Calculated properties

| formula | symmetry | functional | average volume per atom [Å³/atom] |
|---|---|---|---|
| Nd2Cu2O5 | Pbam, No. 55 | r2SCAN | 11.9 |